Computed values

Calculations on LiMnPaS4 (Imma) with DFT (r2SCAN) yield a highest spin moment in any atom-centred sphere of 4.30 μ_B and an E(best non-AM order) − E(best AM order) of -9.0 meV per magnetic atom.